ordered Ta₀.₃₇₅Nb₀.₆₂₅ (P4/mmm, no. 123) / r2SCAN+D3(BJ)-ATM / DOS within ~0.2 eV of E_F 1.365 states/eV per atom
RhLaAsO (P4/nmm, no. 129), substitutional Sb impurity at the As site (Sb_As), 1 out of 8 / r2SCAN / substitution energy E_sub 0.54 eV
(100)-oriented AgMgSr surface (P4/nmm, no. 129), d_slab = 11.3 Å / r2SCAN / surface energy 0.65 J/m²
(001)-oriented Rh₄YGe₂ surface (P4₂/mnm, no. 136), d_slab = 5.8 Å / HISS (remark: doubtful: it includes the strain energy of another functional's geometry) / surface energy 2.18 J/m²
La₈As₃PSe₄ (C2, no. 5) / PBEsol / formation enthalpy -1.84 eV per atom
(110)-oriented Pd₂PtFe₃ surface (Pmmm, no. 47), d_slab = 6.5 Å / r2SCAN (remark: doubtful: it includes the strain energy of another functional's geometry) / surface energy 1.80 J/m²
Sc4IrCu2Al (R-3m), (10-10) surface, 6.6 Å film / HSE06 (remark: doubtful: it includes the strain energy of another functional's geometry) / surface energy 1.63 J/m²
AlCuPt₂ (P4/mmm, no. 123), substitutional In impurity at the Cu site (In_Cu), 12.5% In doping / PBEsol / DOS within ~0.4 eV of E_F 0.220 states/eV per atom